DFT results

Crystal  Symmetry  Method  Result
AgH4BO4  C2  r2SCAN+rVV10  E_f -1.28 eV/atom
V3Cr  Fm-3m  DFT (PBE)  E_f -0.03 eV/atom
cesium thallium manganese chloride Cs2TlMnCl6  R-3m  PBE+U  density 3.85 g/cm³; density of states at the Fermi level 0.11 per eV per atom
Sr5Gd2Se4S4  Cmmm  DFT (PBE)  density 4.50 g/cm³; energy relative to competing phases 55 meV per atom; cohesive energy 4.59 eV/atom
lutetium cobalt sulfide LuCoS  F-43m  DFT (PBE)  volume 16.2 Å3/atom
lutetium chromium oxide Lu4Cr2O9  Pmc21  a learned potential, on a structure that the potential relaxed and DFT didn't  MLIP-relaxed volume (no DFT relaxation) 11.38 Å3/atom; energy of formation ΔE_f from a machine-learned interatomic potential at the geometry optimized with that potential rather than DFT -3.422 eV/atom; energy relative to competing phases from a machine-learning potential, on a geometry optimized with the potential but not with DFT 51 meV per atom
manganese iron aluminum silicide Mn4Fe2AlSi  P-4m2  r2SCAN+rVV10  net spin moment 0.15 Bohr magnetons per atom
Hf5Sn2Te4S8  C2/m  r2SCAN+rVV10  E_f -1.32 eV/atom